{"compound": "LaAuO", "space_group": "P4/nmm", "system": "(101) surface, 3.5 Å film", "method": "HSE12s", "computed band gap [eV]": 1.56}
{"compound": "FrCuO2", "space_group": "Cmcm", "system": "(100) surface, 8.2 Å film", "method": "r2SCAN+D4", "computed band gap [eV]": 0.89}